AlGaTe₃ (#9)
functional: HSE12s
lowest optical phonon at the zone centre (negative if imaginary): 38.02 cm⁻¹

AlS (#194)
functional: rVV10
lowest optical phonon at the zone centre (negative if imaginary): 26.88 cm⁻¹

InOPb₃ (#221)
functional: LDA+U
lowest optical phonon at the zone centre (negative if imaginary): 39.59 cm⁻¹

TaNb5As2P4 (Imm2), -3% biaxial strain in the (001) plane, other dimensions held
functional: PBEsol
lowest optical phonon at the zone centre (negative if imaginary): 61.60 cm⁻¹

Al₃Ir₂Y (#191)
functional: MACE-MPA-0 (machine-learned potential)
lowest optical phonon at the zone centre (negative if imaginary): 76.78 cm⁻¹

ordered Ga₀.₅Al₀.₅BN₂ (#160), -1% biaxial strain in the (0001) plane
functional: PBEsol
lowest optical phonon at the zone centre (negative if imaginary): 118.0 cm⁻¹
mean lattice thermal conductivity at 300 K: 43.26 W/(m K)
lattice thermal conductivity across the c axis at 300 K: 53.31 W/(m K)
mean lattice thermal conductivity at 300 K with a single isotope of each element: 45.35 W/(m K)

In₃Pd₂ (#164), -2.4% biaxial strain in the (0001) plane
functional: PBEsol
lowest optical phonon at the zone centre (negative if imaginary): 98.51 cm⁻¹

ordered AlAs₀.₅Sb₀.₅ (#160), -0.5% uniaxial strain along [11-20]
functional: r2SCAN
lowest optical phonon at the zone centre (negative if imaginary): 64.83 cm⁻¹
mean lattice thermal conductivity at 300 K: 46.56 W/(m K)
lattice thermal conductivity across the c axis at 300 K: 49.86 W/(m K)
lattice thermal conductivity along the c axis at 300 K: 39.96 W/(m K)
mean lattice thermal conductivity at 300 K with a single isotope of each element: 47.65 W/(m K)

HfAlC2 (P4/mmm), +2.4% uniaxial strain along [001], other dimensions held
functional: PBEsol
lowest optical phonon at the zone centre (negative if imaginary): 107.5 cm⁻¹

Zr2SnPtS8 (P3m1)
functional: rVV10
lowest optical phonon at the zone centre (negative if imaginary): 20.15 cm⁻¹

Ru, +3% uniaxial strain along [11-20], other dimensions held
functional: PBEsol
lowest optical phonon at the zone centre (negative if imaginary): 191.9 cm⁻¹

gamma-NOTa, +2.4% biaxial strain in the (100) plane
functional: PBEsol
lowest optical phonon at the zone centre (negative if imaginary): 57.36 cm⁻¹
mean electronic relative permittivity: 7.585
long-wavelength refractive index (mean over directions): 2.754

As₃Ga₇P₃Sb (#160), +2.4% uniaxial strain along [0001]
functional: PBEsol
lowest optical phonon at the zone centre (negative if imaginary): 33.24 cm⁻¹

Ni₂Sc₃Zn (#123)
functional: HSE06
lowest optical phonon at the zone centre (negative if imaginary): 91.22 cm⁻¹

Ru2NiAl3 (P-3m1), at 7.5 GPa
functional: r2SCAN
lowest optical phonon at the zone centre (negative if imaginary): 205.4 cm⁻¹

Mn2GaC MAX phase (P63/mmc)
functional: r2SCAN
lowest optical phonon at the zone centre (negative if imaginary): 88.49 cm⁻¹

NaCl-type BaO, -0.5% biaxial strain in the (110) plane
functional: PBEsol
lowest optical phonon at the zone centre (negative if imaginary): 92.09 cm⁻¹

ordered Mg₀.₅Hg₀.₅S₀.₂₅Te₀.₇₅ (#25)
functional: HSE06
lowest optical phonon at the zone centre (negative if imaginary): 18.42 cm⁻¹

zinc-blende CdSe (F-43m), -1.5% uniaxial strain along [110]
functional: SevenNet-l3i5 (machine-learned potential)
lowest optical phonon at the zone centre (negative if imaginary): 162.0 cm⁻¹

Cu₃Nb (#139)
functional: PBEsol
lowest optical phonon at the zone centre (negative if imaginary): 171.6 cm⁻¹

YHBrI (P63mc)
functional: rVV10
lowest optical phonon at the zone centre (negative if imaginary): 18.39 cm⁻¹

CuAu-ordered CuInS₂
functional: HSE06
lowest optical phonon at the zone centre (negative if imaginary): 68.61 cm⁻¹

InAl5Sb6 (C222)
functional: r2SCAN
lowest optical phonon at the zone centre (negative if imaginary): 53.89 cm⁻¹
mean lattice thermal conductivity at 300 K: 22.80 W/(m K)
mean lattice thermal conductivity at 300 K with a single isotope of each element: 23.17 W/(m K)

Pt2InF8 (C2/m)
functional: rVV10
lowest optical phonon at the zone centre (negative if imaginary): -52.80 cm⁻¹

GeHfO₈Si₂ (#71)
functional: PET-MAD-S 1.6+D3(BJ) (machine-learned potential)
lowest optical phonon at the zone centre (negative if imaginary): 81.63 cm⁻¹
mean lattice thermal conductivity at 300 K: 11.65 W/(m K)
mean lattice thermal conductivity at 300 K with a single isotope of each element: 11.82 W/(m K)

MoZn₈ (#139), on the lattice of MoPd8
functional: PET-OMat-S (machine-learned potential)
lowest optical phonon at the zone centre (negative if imaginary): 65.65 cm⁻¹

SrPdTe (P-6m2)
functional: PET-MAD-S 1.6 (machine-learned potential)
lowest optical phonon at the zone centre (negative if imaginary): 76.46 cm⁻¹

O₃RaSn (#221)
functional: LDA
lowest optical phonon at the zone centre (negative if imaginary): 128.3 cm⁻¹
birefringence (extraordinary less ordinary index): 0.000

BeHSbSr (#156)
functional: r2SCAN
lowest optical phonon at the zone centre (negative if imaginary): 121.4 cm⁻¹

C₄Sn₃Ti (#160)
functional: PBEsol
lowest optical phonon at the zone centre (negative if imaginary): 67.68 cm⁻¹

Ba₂CaLaSb₂ (#115)
functional: r2SCAN
lowest optical phonon at the zone centre (negative if imaginary): -44.02 cm⁻¹

Al₃P₂Sb (#119), +1% uniaxial strain along [001]
functional: PBEsol
lowest optical phonon at the zone centre (negative if imaginary): 78.27 cm⁻¹
mean lattice thermal conductivity at 300 K: 26.32 W/(m K)
lattice thermal conductivity across the c axis at 300 K: 30.77 W/(m K)
mean lattice thermal conductivity at 300 K with a single isotope of each element: 26.66 W/(m K)